Computed values

(1 0 0) Mn<sub>2</sub>Fe<sub>7</sub>Si<sub>3</sub> surface in P2<sub>1</sub>/m | DFT-r2SCAN | work function 3.64 eV
Ba2InVO6 in Fm-3m | DFT-r2SCAN | volume 13.4 A^3/atom
KLiBa<sub>2</sub>Ge<sub>4</sub>Te in P-42m | r²SCAN+rVV10 | calculated min. direct gap 1.20 eV
Ca<sub>4</sub>Sc<sub>7</sub>HfZr<sub>4</sub>AsS<sub>23</sub> in P1, neutral vacant S site, S-rich | r²SCAN+rVV10 | formation energy E<sub>f</sub> 3.97 eV
rhombohedral LaCuO<sub>3</sub> | DFT-HSE06 | calculated min. direct gap 2.35 eV | calculated band gap including spin-orbit coupling 1.73 eV
Nb<sub>7</sub>N<sub>9</sub> in P3<sub>1</sub>21 | DFT-r2SCAN | shear modulus μ 151 GPa | Young modulus 380 GPa
Mn<sub>4</sub>SnBi<sub>3</sub> in P6<sub>3</sub>/mmc | r²SCAN+rVV10 | shear modulus μ 30 GPa | Young modulus 77 GPa
SmIr<sub>3</sub>B in Cm | DFT-PBEsol | volume 15.1 A^3/atom
Cs<sub>7</sub>Mo<sub>3</sub>O<sub>13</sub> in P2<sub>1</sub>/m | r²SCAN+U | volume 24.1 A^3/atom
CsRb3MgBr6 in R-3c | r²SCAN+rVV10 | shear modulus μ 8 GPa | Young modulus 21 GPa
InAlO<sub>3</sub> in Pnma | DFT-r2SCAN | shear modulus μ 118 GPa | Young modulus 301 GPa
Nd<sub>2</sub>O<sub>2</sub>Te in I4/mmm, Ca substituting for Nd | a hydrogen-like model (on r²SCAN's band mass) (remark: a hydrogen-like estimate; 4f levels left out) | dopant acceptor level above the VBM 0.02 eV | depth of the deepest CTL from the closest band edge 0.02 eV
(0 0 1) CaY<sub>2</sub>O<sub>4</sub> surface in Pnma | DFT-r2SCAN | r²SCAN adsorption energy E<sub>ads</sub> of molecularly adsorbed H<sub>2</sub> -0.13 eV
Sb(N<sub>3</sub>)<sub>3</sub> in R-3 | DFT-HSE06 | calculated bandgap 3.64 eV
ThMg<sub>35</sub>B<sub>72</sub> in Amm2 | DFT-r2SCAN | magnetic moment per atom 0.00 Bohr magnetons per atom
Li2CO3·H2O in P21/c | r²SCAN+rVV10 | calculated bandgap 6.05 eV
BaSn<sub>2</sub>O<sub>5</sub> in P-1 | r²SCAN for the defects, against the other code's G0W0 band edges | p-type Fermi-level pinning energy relative to the G₀W₀ valence band maximum 1.91 eV
Zr3O3N2 in Cmcm | DFT-r2SCAN | E<sub>f</sub> -2.90 eV atom⁻¹
PbF<sub>3</sub> in P2/c | HSE06+D3 | volume 14.0 A^3/atom
(2 1 0) Ra<sub>2</sub>MnO<sub>3</sub> surface in Pnma | DFT-r2SCAN (remark: on (210), next to O and Ra) | DFT-r2SCAN reaction barrier for H<sub>2</sub> dissociation from the adsorbed molecular precursor 0.10 eV | r2SCAN transition-state energy for H<sub>2</sub> dissociation -0.03 eV
ordered In<sub>0.75</sub>Ga<sub>0.25</sub>N in I-42m | a calculation of effective masses (r²SCAN on HSE06+D3's structure, without spin-orbit coupling) | depth of the highest opposite-spin valence state below the valence band maximum 0.00 eV
(1 0 0) CaY<sub>5</sub>RuIr<sub>3</sub>Ge<sub>2</sub>Si<sub>4</sub> surface in Cm | DFT-r2SCAN | γ<sub>surf</sub> 1.07 J/m2
SrCuGaTeO<sub>6</sub> in P-1 | r²SCAN+U | magnetic moment per atom 0.00 Bohr magnetons per atom
(1 0 0) Sc<sub>6</sub>Mg<sub>6</sub>ReAu<sub>11</sub>Sn<sub>12</sub> surface in Pm | the study of adsorption in BEEF-vdW (on RPBE's structures) | standard deviation of the hydrogen adsorption energy over the BEEF-vdW ensemble 0.14 eV | standard deviation of the sulfur adsorption energy over the BEEF-vdW ensemble 0.17 eV | BEEF-vdW ensemble standard deviation of E<sub>ads</sub>(H) − E<sub>ads</sub>(S) 0.20 eV
Pt<sub>2</sub>TlIn in P-6m2 | DFT-r2SCAN | magnetic moment per atom 0.00 Bohr magnetons per atom
CsLaTaNbO<sub>7</sub> in Cm | DFT-r2SCAN | shear modulus μ 42 GPa | Young modulus 106 GPa
ordered TaSb<sub>0.25</sub>As<sub>0.75</sub> in Pmm2 | r²SCAN+rVV10 | density 12.25 g/cc | energy above the lowest-energy combination of other phases 86 meV per atom | atomisation energy per atom 6.09 eV atom⁻¹ | DOS(E<sub>F</sub>) 0.10 per eV per atom
NbSn3 in P42/mnm, (111) surface | DFT-r2SCAN (remark: on (111), next to Nb) | DFT-r2SCAN reaction barrier for NH<sub>3</sub> dissociation from the adsorbed molecular precursor 1.19 eV | r2SCAN transition-state energy for NH<sub>3</sub> dissociation -0.01 eV | NH<sub>3</sub> dissociated-state energy with the fragments next to each other (r2SCAN meta-GGA) -0.84 eV
BaLu<sub>2</sub>Hf<sub>4</sub>S<sub>12</sub> in P-1 | r²SCAN+rVV10 | E<sub>f</sub> -2.03 eV atom⁻¹
Rh<sub>5</sub>Cd<sub>2</sub>SiB<sub>2</sub> in P4/mbm | DFT (LDA) | compression modulus 248 GPa
LiGeS in R-3m | DFT-r2SCAN | volume 20.2 A^3/atom
Ag2BeSiTe4 in I-4 | r²SCAN+rVV10 | shear modulus μ 20 GPa | Young modulus 52 GPa